First-principles data

Crystal & System & Theory & Remark & Result \\
\hline
hydroxylated (-111) surface of monoclinic HfO$_2$ with 2.3 terminal and 2.3 bridging OH groups per nm² & C atom (bonded to 2 O and C) of intact adsorbed acetic acid, coverage 0.76 × 10¹⁴ cm⁻² & r2SCAN on r2SCAN+rVV10 geometries & at best metastable, as a reacted form is lower; less sure, as electrons probably drifted into a level that the hole pulls down & Bader charge of C (with the core hole, counting its charge) 0.49 e; adsorbate's gain of Bader electrons with the core hole (which overstates the charge transfer) 0.28 \\
a-InGaZnO$_4$ cooled at a rate of 270 × 10¹² K/s & O atom (neighbours Ga at 1.78 Å (which has 3 O), Ga at 1.90 Å (4 O), In at 2.26 Å (5 O); 2.83 Å from the defect) at an O vacancy (charge +2; the missing O was bonded to 1 In, 1 Ga and 2 Zn; nearest metals In at 2.2 Å, Ga at 2.4 Å, Zn at 2.4 Å, Zn at 2.5 Å and In at 3.6 Å) & r2SCAN ΔSCF & not checked against measurements; a learned potential made the glass; without the cell's charged background, about 0.2 eV higher per unit of positive charge & core-level O 1s binding-energy shift (relative to its element's mean in the defect-free film) 1.27 eV \\
TiO$_2$:N (rutile, 2 N_O and 1 V_O in 16 formula units) & energetically most favorable arrangement found, stress-free monoclinic cell (Cm), referred to ideal rutile axes with a ≤ b & LDA & not checked against measurements; the cell is polar, so this may be a frozen ferroelectric's response; undoped rutile TiO2 comes out much too soft; includes local shifts around the defects & ionic polarization from formal charges 7.3 μC/cm² \\
tetragonal (P42/nmc) ZrO2 with La on 12.5% of the cation sites, Ce on 6.25% of the cation sites and compensating vacancies on 3.12% of the O sites & stress-free, one quasi-random Zr26La4Ce2O62 cell & LDA & the same calculation in r2SCAN+rVV10 missed its lab check; the tetragonal cell is distorted, and is tetragonal only on average & mean static permittivity (at fixed strain) 35.5; lowest principal static permittivity (at fixed strain) 28.4; middle principal static permittivity (at fixed strain) 29.5; highest principal static permittivity (at fixed strain) 48.6 \\
β-gallium oxide & Sn-for-Ga substitution paired with interstitial H, 0 charge state, 6-fold coordinated Ga site, Cs symmetry & r2SCAN & - & mean distance from H to 2 Ga neighbours (for the defect's H) 1.694 Å; net spin moment 0 μB \\
Mo/N-terminated β-Mo$_2$N(001) with adsorbed CH$_3$C(CH$_2$)NH$_2$ & - & optB88-vdW//rev-vdW-DF2 & the same calculation in rev-vdW-DF2 missed its lab check & adsorption energy (negative if bound) -2.15 eV; formation energy (against CH4(g), NH3(g) and H2(g)) 1.07 eV \\
amorphous ZrO2 & reaction Zr-O + H2O → Zr-OH + H-O of one molecule with one Zr-O bond, at one 1.96 Å bond picked for a low product, with the attacked Zr bonded to 6 O, and the leaving O to 2 Zr at an angle of 146° to the bond & rev-vdW-DF2 on r2SCAN+rVV10 geometries & the same calculation in r2SCAN+rVV10 missed its lab check on reaction energies; a learned potential made the glass; other bonds change too; the search is unsure in glasses with a metal; the attacked bond doesn't fully break & reaction energy (from the free gas and the empty glass, negative if favourable) -1.05 eV \\
Cu substituting for Ta in amorphous TaB$_2$ & mean of the per-site values & RPBE on r2SCAN geometries & not checked against measurements; a learned potential made the glass; some hops end in hardly any well; sites were chosen for an easy hop of the host's atom & barrier to hop into a neighbouring Ta vacancy 0.26 eV \\
bare (0001)-oriented ruthenium surface & intact adsorbed PH3, coverage 0.99 × 10¹⁴ cm⁻² & r2SCAN on r2SCAN+rVV10 geometries & at best metastable, as a reacted form is lower & work function with the adsorbate 4.46 eV \\
an isolated pair of neutral Sb and La atoms & lowest electronic state found, spin-unrestricted & scalar-relativistic r2SCAN & - & expectation value of S² (1.4 Å apart) 2.01; expectation value of S² (1.5 Å apart) 2.01; expectation value of S² (1.6 Å apart) 2.01; expectation value of S² (1.8 Å apart) 2.01; expectation value of S² (2 Å apart) 2.01; expectation value of S² (2.2 Å apart) 0.00 \\
amorphous MoO3 with 4.1 OH per nm² (a model of molybdenum's native oxide) & reaction O-H* + HfCl4 → O-HfCl3* + HCl at a full inhibitor layer of 3-hexyne (bound by hexyne + H* → C6H11*; 2.7 per nm²), 1.46 nm² cell, gas at 10 Pa & transition-state theory on r2SCAN+rVV10 & not checked against measurements; from a constrained structure, not a true saddle; one patch of a glass that a learned potential made; the products lie above the transition state; with estimated vibrations & log10 of the net rate per site in s⁻¹, ignoring competing reactions (150 °C) -3.5; log10 of the net rate per site in s⁻¹, ignoring competing reactions (250 °C) -2.3; log10 of the net rate per site in s⁻¹, ignoring competing reactions (350 °C) -1.5 \\
ion-pair production in the gas phase (e + SnH(NH$_2$)$_3$ → Sn(NH$_2$)$_3$⁺ + H⁻ + e) & - & B2GP-PLYP-D3(BJ)//ωB97X-D3(BJ) & not checked against measurements; a structure keeps a stray imaginary mode & thermochemical threshold energy at 0 K 8.95 eV \\